Computed values

| formula | space group | method | remark | result |
|---|---|---|---|---|
| Pr$_{2}$IrAg | P2$_{1}$/m, monoclinic | r2SCAN | 4f moments left out | total magnetic moment per atom 0.0 μB/atom |
| Mg$_{2}$Sn$_{7}$Te$_{10}$ | R$\bar{3}$m, rhombohedral | r2SCAN | the magnetic order is undecided | largest local moment 0.06 Bohr magnetons; volume magnetization μ$_{0M}$ 0.00 T; magnitude of the spin polarization at the Fermi level 14 %; min(E$_{non}$-FM) − E$_{FM}$ 1 meV per magnetic atom |
| CuSc5Hf2Ta8O32 | P2 | HSE06 | - | atomic volume 12 Å3/atom |
| Sc$_{4}$Zr$_{8}$N$_{15}$ | C2/m, monoclinic | r2SCAN | - | formation energy -1.8 eV/atom |